According to r2SCAN on r2SCAN+rVV10 geometries, a surface Si atom (bonded to H and 2 Si, and to O of the adsorbate; 0.1 Å above the adsorbate-free surface's top heavy atom) beside reacted SO2 (inserted into a surface Si-Si bond) on H–Si(100)(2×1) with one Si–H bond per dimer atom (areal coverage of 0.85 per square nanometer) (remark: other products may be lower) has a Bader charge on Si in the ground state of 1.39 e and an atoms-in-molecules (AIM) charge on Si with the core vacancy present and its charge counted of 0.44 e.
At the DFT (r2SCAN) level, a Hf atom occupying a Si lattice site paired with a F atom occupying an O lattice site in alpha-quartz SiO2 (#154) (q = -1) shows a Si Bader charge (one atom, 4.1 Å from the defect center) of 3.22 e.